formula, symmetry, system, experiment, functional, remark, energy of formation [eV per atom]
cubic Cu3FeSe4, P-43m, -, -, SevenNet-l3i5 (machine-learned potential), -, -0.24
Cs3RbK2As2, P3m1, -, -, r²SCAN, -, -0.44
TaNbMo6, P4/mmm, 1 + 1 superlattice, -, optB86b-vdW, -, -0.10
Ba2Sr2Pt2AuZn, P-6m2, 2 + 2 superlattice, -, GGA-PBEsol, -, -0.55
Hf2NiCu3Al2, P3m1, -, -, OFR2, doubtful: it includes the strain energy of another functional's geometry, -0.43
BaCaPt4Bi2Sb2, P21/m, 2 + 2 superlattice, -, PET-MAD-S 1.6 (machine-learned potential), -, -0.76
orthorhombic LiPdAu, Imma, superlattice with 1/1 periodicity, -, r²SCAN, -, -0.33
orthorhombic Ni2BC, Amm2, superlattice with 1/1 periodicity, -, r²SCAN, -, 0.16
monoclinic Zr2TeSe, P21/c, superlattice with 2/2 periodicity, -, LAK, doubtful: it includes the strain energy of another functional's geometry, -1.05
rhombohedral Cd3MgSe4, R3m, -, -, HSE, -, -0.92
monoclinic Zr2Ir4SnSi, C2/m, superlattice with 2/2 periodicity, -, vdW-DF-cx, doubtful: it includes the strain energy of another functional's geometry, -0.66
δ1-molybdenum mononitride, -, -, "MoN (phase not stated): formation enthalpy = -17 kcal/mol, or -0.369 eV/atom", HSE, -, -0.25